First-principles data

At the r2SCANh level, Ni6Mo2Sb2O17 (R32) (remark: the magnetic order is undecided) shows a maximum atomic magnetic moment μ_max of 1.70 μB, a volume magnetization μ0M of 0.00 T and an energy gain of the FM state over the most stable alternative spin configuration of -14 meV per magnetic atom.
According to r2SCAN meta-GGA, BaThCuZnSi2 (P3m1) (remark: the magnetic order is undecided) has a maximum atomic magnetic moment μ_max of 0.03 μB, a volume magnetization μ0M of 0.02 T and a spin polarization ratio at the Fermi energy (absolute value) of 20 %.
According to r2SCAN meta-GGA, Lu6Nb3C8 (P-31m) has a maximum atomic magnetic moment μ_max of 0.04 μB, a volume magnetization μ0M of 0.04 T and a spin polarization ratio at the Fermi energy (absolute value) of 12 %.
At the r2SCAN meta-GGA level, MnRh2Ga2Al2 (R-3m) shows a maximum atomic magnetic moment μ_max of 3.54 μB, a volume magnetization μ0M of 0.00 T, a spin polarization ratio at the Fermi energy (absolute value) of 0.00 % and an energy gain of the FM state over the most stable alternative spin configuration of -15 meV per magnetic atom.
At the r2SCAN meta-GGA level, Ta2CoNiGe2 (Pmn21) shows a maximum atomic magnetic moment μ_max of 0.85 μB, a volume magnetization μ0M of 0.14 T, a spin polarization ratio at the Fermi energy (absolute value) of 25 % and an energy gain of the FM state over the most stable alternative spin configuration of 18 meV per magnetic atom.
According to r2SCAN meta-GGA, L12 GdAl3 has a maximum atomic magnetic moment μ_max of 7.19 μB, a volume magnetization μ0M of 0.00 T, a spin polarization ratio at the Fermi energy (absolute value) of 0.00 % and an energy gain of the FM state over the most stable alternative spin configuration of -50 meV per magnetic atom.
At the r2SCAN meta-GGA level, Sc2Ti6C7 (C2/m) (remark: the magnetic order is undecided) shows a maximum atomic magnetic moment μ_max of 0.07 μB, a volume magnetization μ0M of 0.06 T and a spin polarization ratio at the Fermi energy (absolute value) of 25 %.
According to DFT (PBEsol), NpZr2C2N (P4/nmm) (remark: the magnetic order is undecided) has a maximum atomic magnetic moment μ_max of 2.19 μB, a volume magnetization μ0M of 0.00 T, a spin polarization ratio at the Fermi energy (absolute value) of 0.00 % and an energy gain of the FM state over the most stable alternative spin configuration of -2 meV per magnetic atom.
According to r2SCAN meta-GGA, Co2Ge (Cmcm) has a maximum atomic magnetic moment μ_max of 1.53 μB, a volume magnetization μ0M of 0.94 T, a spin polarization ratio at the Fermi energy (absolute value) of 43 % and an energy gain of the FM state over the most stable alternative spin configuration of 79.6 meV per magnetic atom.
At the r2SCAN meta-GGA level, Ti2Ir2Au2Al (I4/mmm) (remark: the magnetic order is undecided) shows a maximum atomic magnetic moment μ_max of 0.50 μB, a volume magnetization μ0M of 0.00 T, a spin polarization ratio at the Fermi energy (absolute value) of 0.00 % and an energy gain of the FM state over the most stable alternative spin configuration of -1 meV per magnetic atom.
At the r2SCAN meta-GGA level, NiPd3 (P-3m1) (remark: the magnetic order is undecided) shows a maximum atomic magnetic moment μ_max of 1.21 μB, a volume magnetization μ0M of 0.00 T, a spin polarization ratio at the Fermi energy (absolute value) of 0.00 % and an energy gain of the FM state over the most stable alternative spin configuration of 0.0 meV per magnetic atom.
At the r2SCAN meta-GGA level, VWSb (I4/mmm) shows a maximum atomic magnetic moment μ_max of 0.65 μB, a volume magnetization μ0M of 0.00 T, a spin polarization ratio at the Fermi energy (absolute value) of 0.00 % and an energy gain of the FM state over the most stable alternative spin configuration of -9.3 meV per magnetic atom.